At the r²SCAN level, the (0001) 4H-germanium surface (13.4 Å film with H-terminated surfaces) shows an E$_{vac}$ − E$_{CBM}$ of 3.9 eV.